First-principles data

Calculations on Ti4Ga2C3 in R-3m with r2SCAN yield a net moment of 0.00 μB/atom. Calculations on a neutral O vacancy in CsAlGeO4 in Pma2 (O-rich) with r2SCAN yield a defect formation energy of 3.63 eV. Calculations on Sn3CaNaGeAs4 in R-3m with r2SCAN+rVV10 yield an elongation of the equilibrium shape of 1, a flatness of the equilibrium shape of 1.49, a share of the equilibrium shape on its main form of face of 44 %, a mean surface energy of the equilibrium shape of 0.42 J/m², a formation energy of a 5 nm particle of -0.346 eV per atom and a sphericity of the equilibrium shape of 0.86. Calculations on ordered Mg0.2Zn0.8Al2O4 in R3m with r2SCAN yield a density of 4.39 g/cm³, an energy above competing phases of 34 meV/atom and a cohesive energy of 5.80 eV/atom. With r2SCAN, we obtain for scandium cobalt germanide (ScCoGe) in P4/nmm (elements: metals) an energy of the cheapest swap of two unlike atoms of 2.91 eV. With HSEsol, we obtain for K5Pb3CuI12 in Pm a volume of 46.3 Å³/atom. With r2SCANh, we obtain for NbSb31O48 in P1 a calculated band gap with spin-orbit coupling of 1.48 eV, a density of 5.67 g/cm³ and an energy above competing phases of 50 meV/atom. Calculations on lead gadolinium selenide (PbGd4Se3) in R-3m with r2SCAN+rVV10 yield a shear modulus of 32 GPa and a Young's modulus of 83 GPa. Calculations on the Co-Zn compound Co7Zn2 in C2/m with r2SCAN yield a shear modulus of 73 GPa and a Young's modulus of 194 GPa. With HSE06, we obtain for CuKCO3 in Cmce a calculated least direct gap of 4.00 eV. Calculations on Lu5Si9N17 in P-42m with r2SCAN yield an energy of formation of -1.46 eV/atom. With r2SCAN, we obtain for MoPt3 in Pmmn a shear modulus of 104 GPa and a Young's modulus of 279 GPa. With r2SCAN+rVV10, we obtain for tantalum selenide (TaSe3) in P2_1/m an energy of formation of -0.75 eV/atom. Calculations on the (10-10) surface of Ba3Ga3Sn2SbO14 in P321 with r2SCAN yield an ionization energy of 5.50 eV. With r2SCAN, we obtain for the (10-11) facet of Chevrel-phase Mo3S4 (remark: on (10−11), O next to Mo, H to S) a barrier to splitting adsorbed H2O in r2SCAN of 1.08 eV and an energy of H2O's fragments side by side in r2SCAN of -0.05 eV. Calculations on YCd(OH)3Cl2 in P21/m with HSE06+D3 yield a net moment of 0.00 μB/atom. With r2SCAN+rVV10, we obtain for Cs2VSe3 in C2/m a calculated least direct gap of 0.89 eV. With r2SCAN, we obtain for potassium molybdenum oxide (KMoO3) in Pm-3m a density of 5.06 g/cm³, a cohesive energy of 5.23 eV/atom and a states at Fermi level of 0.215 per eV per atom. With r2SCAN+rVV10, we obtain for the (001) surface of Rb2GdLuO4 in P2/m a surface energy of 0.78 J/m2. With r2SCAN, we obtain for the (001) surface of K4Mg2OSe3 in Cm a surface energy of 0.21 J/m2. Calculations on the Mg-Rh-Cu-Sn compound MgRhCuSn in F-43m with r2SCAN yield a shear modulus of 38 GPa and a Young's modulus of 103 GPa. With learned potential, on a structure that it relaxed and DFT didn't, we obtain for the (0001) facet of W4Si8N16F in P-6m2 an adsorption energy of O by a learned potential, on a structure that it relaxed and DFT didn't of 3.16 eV. Calculations on chalcopyrite CdGeP2 with r2SCAN yield an electronic permittivity by r2SCAN of 10.80. In the lab, it shows an electronic permittivity of 9.85 (chalcopyrite). Calculations on HfC2N4 in R-3 with r2SCAN yield a bulk modulus of 40 GPa. Calculations on Li2SrOsSi in P4/nmm with r2SCAN yield a shear modulus of 17 GPa and a Young's modulus of 43 GPa. With DD-RSH-CAM with spin-orbit coupling, we obtain for La3BiO4Se3 in Amm2 a calculated band gap of 2.24 eV. With r2SCAN, we obtain for strontium silver telluride (SrAgTe2) in P4/nmm an energy of formation of -0.99 eV/atom. With r2SCAN, we obtain for the Ti-Ru-Ga compound TiRu4Ga5 in P4/nmm a density of 9.54 g/cm³, an energy above competing phases of 45 meV/atom, a cohesive energy of 4.90 eV/atom and a states at Fermi level of 0.40 per eV per atom. Calculations on Ti6CsO6N3 in P-31m with r2SCAN yield a volume of 13.8 Å³/atom. With r2SCAN, we obtain for the (001) surface of MgAl2Ta2WN6 in Cmcm a surface energy of 2.90 J/m2. Calculations on the (001) surface of HfSn4O10 in Pmma with r2SCAN yield a surface energy of 1.33 J/m2. With r2SCAN, we obtain for the (131) facet of terbium zirconium nitride (Tb4Zr2N5) in C2/m a surface energy of 1.24 J/m2.